Simulation summary

## monoclinic HfO2, Sr_Hf-Nb_Hf complex, charge 0, spin 1/2, about C1 symmetry, nucleus: Hf with 7 O at 2.03 to 2.22 Å, 3.08 Å from the atom with the most spin
PBEsol on HSE06 geometries results
remark: this charge is never the stable one
Voronoi atomic spin population ρ: -0.003 electrons

## α-Al2O3 in R-3c, Ca on Al's site next to La on Al's site, charge 0, spin 1/2, about C1 symmetry, nucleus: La with 10 O at 2.14 to 2.99 Å, part of the defect, 4.09 Å from the atom with the most spin
r2SCAN on HSE06 geometries results
Voronoi atomic spin population ρ: 0.038 electrons

## rutile SnO2, Mo_Sn defect, charge 0, spin 1, about C2h symmetry, nucleus: Sn with 6 O at 2.05 to 2.07 Å, 3.72 Å from the atom with the most spin, mean of 2 alike
PBEsol on HSE06 geometries results
remark: not a gapped ground state in this method
Voronoi atomic spin population ρ: 0.007 electrons

## 3C-SiC, B_Si-B_C complex, 3C polytype, charge +1, spin 1/2, about Cs symmetry, nucleus: Si with 3 C at 1.87 to 1.90 Å and 1 B at 1.93 Å, 1.93 Å from the atom with the most spin
DD-PBE0 on HSE06 geometries results
remark: probably depends on the cell's size
Voronoi atomic spin population ρ: 0.002 electrons

## ordered Hf0.5Zr0.5O2 in Pc, H_i-Si_Hf complex, polar orthorhombic phase, Hf and Zr in alternate (001) planes, charge 0, spin 1/2, about C1 symmetry, nucleus: Hf with 7 O at 2.09 to 2.28 Å, 3.17 Å from the atom with the most spin
HSE06 hybrid DFT results
remark: this charge is never the stable one
Voronoi atomic spin population ρ: 0.003 electrons
d-projected spin magnetization within the atom's PAW sphere: 0.003 electrons

## hexagonal La2O3, H_i-Hf_La complex, charge -1, spin 1/2, about Cs symmetry, nucleus: La with 7 O at 2.34 to 2.76 Å, 3.75 Å from the atom with the most spin
DD-PBE0 on HSE06 geometries results
remark: a lower, rearranged state exists; the cell is far too small for this state
Voronoi atomic spin population ρ: 0.086 electrons

## zinc-blende GaP in F-43m, Mn on Ga's site, charge 0, spin 2, about C3v symmetry, nucleus: P with 3 Ga at 2.34 to 2.35 Å and 1 Mn at 2.40 Å, 2.4 Å from the atom with the most spin, mean of 3 alike
HSE06 hybrid DFT results
Voronoi atomic spin population ρ: -0.026 electrons
site-projected net spin of s character (PAW sphere): -0.002 electrons
local p-channel spin population (PAW-sphere projection): -0.043 electrons
d-projected spin magnetization within the atom's PAW sphere: 0.007 electrons

## zinc-blende GaAs in F-43m, N on As's site next to interstitial H, charge 0, spin 1/2, about C3v symmetry, nucleus: Ga with 1 H at 2.19 Å and 3 As at 2.43 Å, with the most spin
DD-PBE0 on HSE06 geometries results
Voronoi atomic spin population ρ: 0.288 electrons

## Ge, C_Ge-Bi_Ge complex, at the measured lattice, charge 0, spin 1/2, about C3v symmetry, nucleus: Ge with 4 Ge at 2.45 Å, 8.37 Å from the atom with the most spin, mean of 3 alike
PBEsol on HSE06 geometries results
Voronoi atomic spin population ρ: 0.014 electrons

## Si, S_Si defect, charge +1, spin 1/2, about Td symmetry, nucleus: Si with 3 Si at 2.34 Å and 1 S at 2.44 Å, with the most spin, mean of 4 alike
HSE06 hybrid DFT results
Voronoi atomic spin population ρ: 0.112 electrons
site-projected net spin of s character (PAW sphere): 0.004 electrons
local p-channel spin population (PAW-sphere projection): 0.037 electrons

## zinc-blende Si0.5Ge0.5, W_i defect, an ordered alloy, charge +1, spin 1/2, about C3v symmetry, nucleus: W with 4 Si at 2.44 to 2.52 Å and 6 Ge at 2.79 to 2.87 Å, part of the defect and with the most spin
PBEsol on HSE06 geometries results
remark: sensitive to the k-mesh
Voronoi atomic spin population ρ: 0.128 electrons

## HfSiO4 in I41/amd, Co on Hf's site, charge -1, spin 2, about C2v symmetry, nucleus: Si with 4 O at 1.63 to 1.64 Å, 3.61 Å from the atom with the most spin, mean of 2 alike
DD-PBE0 on HSE06 geometries results
Voronoi atomic spin population ρ: 0.006 electrons